| Formula | Symmetry | System | Functional | Remark | Result |
|---|---|---|---|---|---|
| amorphous Cu50Ta50 with one added Nb atom | - | optimized from starting points in the largest free-volume pockets, avg. over sites | DFT-r2SCAN | not checked against measurements; a learned potential made the glass | incorporation energy with respect to bulk Nb 0.62 eV |
| TiSi | #62 | Co_{i} | PBEsol on r²SCAN geometries | not checked against measurements | E_sol(Co) vs. bulk Co 1.41 eV |
| TaSi2 | P6222 | Sb on Ta's site, rich limits set by the pure elements or spontaneous vacancies, ignoring other compounds | RPBE on r²SCAN geometries | not checked against measurements | dissolution energy of Sb from bulk Sb (Ta-rich) 5.69 eV; dissolution energy of Sb from bulk Sb (Si-rich) 4.36 eV |
| IrO2 | #136 | C bound to the O vacancy, C coordinated by 3 Ir and 1 O, vacancy formation energy included, C from CH4 releasing H2, removed O referenced to elemental O | PBEsol on rescaled r²SCAN geometries | not checked against measurements | solution energy without ZPE correction 4.26 eV; energy of dissolution (r2SCAN ZPVE included) 3.75 eV |
| HfC | #225 | Zr_{Hf}, element-rich limits at μi = μi(pure element) or where a vacancy formation energy reaches zero, other compounds neglected | DFT-r2SCAN | not checked against measurements | dissolution energy of Zr from bulk Zr (Hf-rich) -0.66 eV; dissolution energy of Zr from bulk Zr (C-rich) -2.10 eV |
| TiSi2 | #63 | Co_{Ti} | optB86b-vdW on r²SCAN geometries | not checked against measurements | heat of solution of cobalt (references: bulk Co and bulk Ti) 2.33 eV |
| TiN | Fm-3m | interstitial P, most stable site, P takes a site of N and pushes that atom out, P next to 6 Ti and 2 N, host N displaced off the lattice sites, P taken from P2 gas | DFT-r2SCAN | not checked against measurements; the small cell strains the interstitial, raising its energy | solution energy without ZPE correction 7.44 eV; dissolution energy including zero-point vibrational energy 7.50 eV |
| amorphous Zr41Si11N48 with one added Re atom | - | optimized from starting points in the largest free-volume pockets, avg. over sites | DFT-r2SCAN | not checked against measurements; a learned potential made the glass | incorporation energy with respect to bulk Re 1.73 eV |